Calculated properties

- Mn2GaAl (P4/mmm): RPA@PBEsol (remark: doubtful: it includes the strain energy of another functional's geometry) formation energy -0.16 eV/atom
- Mg2Lu2Pt3 (R-3m): OFR2 (remark: doubtful: it includes the strain energy of another functional's geometry) formation energy -0.99 eV/atom
- C12H10AgN12 (P-1): rVV10 formation energy 0.06 eV/atom
- Mg4Pt2GaPb (P-6m2): LAK (remark: doubtful: it includes the strain energy of another functional's geometry) formation energy -0.48 eV/atom